{"compound": "ordered In₀.₅Ga₀.₅Se", "space_group": "Pmm2", "system": "2D form, 2 layers thick", "method": "HSE06+D3", "ionization potential [eV]": 6.09}
{"compound": "ordered Mg₀.₂₅Zn₀.₇₅S₀.₂₅Se₀.₇₅", "space_group": "Cm", "system": "(010) facet, 8.0-Å-thick slab", "method": "HSE06", "mean NN distance [Å]": 2.375, "height difference between the highest and lowest nuclei in the film [Å]": 6.505, "shortest interatomic distance d_min [Å]": 2.258}